Nb2Ni2Zn (P4/mbm); DFT-r2SCAN; real permittivity ε′ at 633 nm 6.7; optical dielectric constant (imaginary part, 633 nm) 32
V4Ga2CN (P-3m1); DFT-r2SCAN; real permittivity ε′ at 633 nm 10; optical dielectric constant (imaginary part, 633 nm) 20
cubic Hf₂MnPd (Fm3̄m); DFT-r2SCAN; real permittivity ε′ at 633 nm -2.6; optical dielectric constant (imaginary part, 633 nm) 20
monoclinic Rh₂IrS₆ (C2/m); DFT-r2SCAN; real permittivity ε′ at 633 nm 20; optical dielectric constant (imaginary part, 633 nm) 12
tetragonal Pt₅ZnGe (P4/mmm); DFT-r2SCAN; real permittivity ε′ at 633 nm -3.4; optical dielectric constant (imaginary part, 633 nm) 24
tetragonal NbCoAuZn (P4mm); DFT-r2SCAN; real permittivity ε′ at 633 nm -2.6; optical dielectric constant (imaginary part, 633 nm) 20
orthorhombic Y₃Ru₃Zn₈ (Immm); DFT-r2SCAN; real permittivity ε′ at 633 nm -8.7; optical dielectric constant (imaginary part, 633 nm) 21
tetragonal Fe₄Co (I4/mmm); DFT-r2SCAN; real permittivity ε′ at 633 nm -1.7; optical dielectric constant (imaginary part, 633 nm) 20